compound & case & method & remark & result \\
\hline
elementary step C$_2$H$_2$_ad → 2 CH_ad on Rh(111) with a N precoverage of 4.0 × 10¹⁴ atoms/cm² & 1.01 nm² cell & harmonic transition-state theory on optB88-vdW//rev-vdW-DF2 & the same calculation in rev-vdW-DF2 missed its lab check on clean surfaces' barriers; the saddle has no imaginary mode on a rigid slab; any barrier to entering the layer is left out; DFT didn't follow the whole path & log10 of the probability of reaction per impinging gas molecule at 300 °C, provided the layer does not block it 0.0 \\
CH$_3$OH* → CH$_3$* + OH* on the Sc/Si-terminated ScSi(010) surface (lattice parameters c < a < b) & - & harmonic transition-state theory on r2SCAN+rVV10//rev-vdW-DF2 & the same calculation in rev-vdW-DF2 missed its lab check on barriers & log10 of the reactive sticking probability at 300 °C -1.2 \\
the reaction SiH4* → SiH3* + H* on Mo(110) precovered with 2.9 (CH3)3CN per nm² & 1.75 nm² cell & harmonic transition-state theory on RPBE//rev-vdW-DF2 & - & log10 of the probability of reaction per impinging gas molecule at 300 °C, provided the layer does not block it 0.0 \\
reaction Ni(tmeda)Cl2* → Ni(CH3N(CH2)CH2CH2N(CH3)CH3)Cl2* + H* on Ni/Si-terminated NiSi(111) precovered with 2.6 Si per nm² & 1.54 nm² cell, tmeda: tetramethylethylenediamine & harmonic transition-state theory on optB88-vdW//rev-vdW-DF2 & the same calculation in rev-vdW-DF2 missed its lab check on clean surfaces' barriers; may be too fast, as any rise to the separated fragments isn't counted & log10 of the reactive sticking probability at 300 °C -2.3 \\
bond cleavage in Si$_2$H$_6$* giving SiH$_3$SiH$_2$* + H* on Si-terminated C54-TiSi$_2$(111) after preadsorption of 10.3 Cl atoms nm⁻² & 1.36 nm² cell & harmonic transition-state theory on r2SCAN+rVV10//rev-vdW-DF2 & the same calculation in rev-vdW-DF2 missed its lab check on clean surfaces' barriers; the layer has a lower arrangement that the search missed; the barrier may be too high, as the path starts above the reactants' lowest state; the surface itself rearranges; counts from the reactant's rearranged layer; the top may be too high, as its layer is in a higher form than the reactant's; may include a further rebuilding of the surface & log10 of the probability of reaction per impinging gas molecule at 300 °C, provided the layer does not block it -15.4 \\
the reaction N2H4* → 2 NH2* on Ru(0001) precovered with 5.9 NH per nm² & 1.02 nm² cell & harmonic transition-state theory on rev-vdW-DF2 & this method missed its lab check on clean surfaces' barriers; any barrier to entering the layer is left out & log10 of the probability of reaction per impinging gas molecule at 300 °C, provided the layer does not block it 0.0 \\
SiH(CH$_3$)$_3$(a) → Si(CH$_3$)$_3$(a) + H(a) on the Ir(111) surface with a preadsorbed fluorine density of 11.6 atoms/nm² & 1.03 nm² cell & harmonic transition-state theory on RPBE//rev-vdW-DF2 & any barrier to entering the layer is left out; may be too fast, as any rise to the separated fragments isn't counted & log10 of the probability of reaction per impinging gas molecule at 300 °C, provided the layer does not block it -5.3 \\
H transfer to the surface (SiH$_4$* → SiH$_3$* + H*) on the Si-terminated (112) slab of tetragonal MoSi$_2$ with a preadsorbed F layer of 14.5 atoms nm⁻² & 1.24 nm² cell & harmonic transition-state theory on r2SCAN+rVV10//rev-vdW-DF2 & the same calculation in rev-vdW-DF2 missed its lab check on clean surfaces' barriers; the layer has a lower arrangement that the search missed; the barrier may be too high, as the path starts above the reactants' lowest state; the saddle has no imaginary mode on a rigid slab; the surface itself rearranges; the layer rearranges into a higher form than its reference, and a lower one may exist; may include a further rebuilding of the surface & log10 of the probability of reaction per impinging gas molecule at 300 °C, provided the layer does not block it -10.0 \\
the reaction Al(CH3)3* → Al(CH3)2* + CH3* on Al-terminated θ-CuAl2(001) precovered with 4.1 CH3 per nm² & 1.46 nm² cell & harmonic transition-state theory on rev-vdW-DF2 & this method missed its lab check on clean surfaces' barriers; the saddle has no imaginary mode on a rigid slab; the surface itself rearranges; may be too fast, as any rise to the separated fragments isn't counted & log10 of the probability of reaction per impinging gas molecule at 300 °C, provided the layer does not block it -0.9 \\
transfer of one chlorine atom from ScCl$_3$* to the surface, leaving ScCl$_2$*, on Al/Sc-terminated Al$_3$Sc(111) with Sc preadsorbed at an areal density of 10.3 nm⁻² & 1.16 nm² cell & harmonic transition-state theory on optB88-vdW//rev-vdW-DF2 & the same calculation in rev-vdW-DF2 missed its lab check on clean surfaces' barriers; may be too fast, as any rise to the separated fragments isn't counted & log10 of the reactive sticking probability at 300 °C 0.0 \\
reaction HI* → H* + I* on Al/Ni-terminated NiAl(110) precovered with 10.7 O per nm² & 0.94 nm² cell & harmonic transition-state theory on rev-vdW-DF2 & this method missed its lab check on clean surfaces' barriers; the surface itself rearranges; any barrier to entering the layer is left out; the saddle is mainly another motion than the bond's breaking & log10 of the probability of reaction per impinging gas molecule at 300 °C, provided the layer does not block it -0.4 \\